amorphous InGaZnO4 cooled from the melt at 3 K/ps, Ga atom (bonded to 4 O; 2.94 Å from the defect) at an O vacancy holding two H (charge +2; as one H on metal and a hydroxyl; the missing O was bonded to 1 In, 1 Ga and 1 Zn; nearest metals In at 2.0 Å, Ga at 2.0 Å, Zn at 2.5 Å, Zn at 2.9 Å and Ga at 2.9 Å) by HSE06 on r2SCAN geometries (remark: such values missed their lab check; a learned potential made the glass) → nuclear quadrupole coupling constant C_Q of ⁷¹Ga 23.6 MHz
amorphous Ga2O3, Ga atom (bonded to 6 O; 3.98 Å from the defect) at an O vacancy (charge +2; the missing O was bonded to 3 Ga; nearest metals Ga at 2.4 Å, Ga at 2.5 Å, Ga at 2.6 Å, Ga at 3.5 Å and Ga at 3.5 Å) by r2SCAN (remark: such values missed their lab check; a learned potential made the glass; includes a lasting rearrangement of the glass) → nuclear quadrupole coupling constant C_Q of ⁷¹Ga -20.0 MHz, EFG asymmetry parameter η 0.86
amorphous oxide with a metal composition of In:Ga:Zn = 1:3:2, Ga atom (with a share of the trapped electrons; neighbours O at 1.87, 1.90 and 1.91 Å; nearest metal Ga at 2.49 Å; 4.19 Å from the defect) at interstitial H (charge -1; as a hydroxyl; nearest metals Zn at 2.3 Å, Ga at 2.4 Å, Ga at 2.4 Å, In at 2.8 Å and In at 3.2 Å) by LAK on r2SCAN geometries (remark: such values missed their lab check; a learned potential made the glass; metals trap two of the electrons, and in HSE06 such forms are almost never as stable as charge +1; includes a lasting rearrangement of the glass) → nuclear quadrupole coupling constant C_Q of ⁷¹Ga -21.9 MHz, EFG asymmetry parameter η 0.50
amorphous oxide with a metal composition of In:Ga:Zn = 1:4:1, Ga atom (bonded to 5 O; 3.29 Å from the defect) at interstitial H (charge -1; as a hydroxyl; nearest metals Ga at 2.4 Å, In at 2.4 Å, Ga at 2.6 Å, Ga at 2.7 Å and Ga at 3.3 Å) by r2SCAN (remark: such values missed their lab check; a learned potential made the glass; metals trap two of the electrons, and in HSE06 such forms are almost never as stable as charge +1; includes a lasting rearrangement of the glass) → nuclear quadrupole coupling constant C_Q of ⁷¹Ga -8.9 MHz, EFG asymmetry parameter η 0.82
amorphous In-Ga-Zn oxide (In:Ga:Zn = 3:1:1), Ga atom (bonded to 4 O; 3.17 Å from the defect) at an O vacancy holding one H (charge +1; as H on metal; the missing O was bonded to 3 In; nearest metals In at 2.1 Å, In at 2.1 Å, In at 2.1 Å, Ga at 3.5 Å and In at 3.8 Å) by HSE06 on r2SCAN geometries (remark: such values missed their lab check; a learned potential made the glass) → nuclear quadrupole coupling constant C_Q of ⁷¹Ga -19.1 MHz
amorphous oxide with a metal composition of In:Ga:Zn = 2:1:1, Ga atom (bonded to 4 O; 2.91 Å from the defect) at interstitial H (charge +1; as a hydroxyl; nearest metals Ga at 2.4 Å, In at 2.7 Å, In at 2.8 Å, Ga at 2.9 Å and Zn at 3.0 Å) by HSE06 on r2SCAN geometries (remark: such values missed their lab check; a learned potential made the glass) → nuclear quadrupole coupling constant C_Q of ⁷¹Ga 14.6 MHz
amorphous oxide with a metal composition of In:Ga:Zn = 10:1:1, Ga atom (bonded to 4 O at 1.81 to 1.87 Å), melt-quench model no. 4, without defects by LAK on r2SCAN geometries (remark: such values missed their lab check; a learned potential made the glass) → nuclear quadrupole coupling constant C_Q of ⁷¹Ga 8.2 MHz
amorphous oxide with a metal composition of In:Ga:Zn = 2:1:3, Ga atom (bonded to 4 O at 1.82 to 1.90 Å), melt-quench model no. 2, without defects by r2SCAN with semicore states (remark: such values missed their lab check; a learned potential made the glass) → nuclear quadrupole coupling constant C_Q of ⁷¹Ga 19.9 MHz